{"formula": "C on O's site near the interface of amorphous SiO2 on amorphous InGaZnO4 (model 2)", "case": "3.4 Å into the amorphous InGaZnO4 from interface 2", "xc": "HISS", "remark": "one site in one model; a metastable level in HSE06; the glass itself may hold the carrier; includes a wider rearrangement of the stack; the same calculation in HSE06 missed its lab check", "Fermi level above the amorphous InGaZnO4 VBM at which charge states +1 and 0 have equal formation energy [eV]": 3.13, "Fermi level above the amorphous InGaZnO4 VBM at which charge states 0 and -1 have equal formation energy [eV]": 2.97}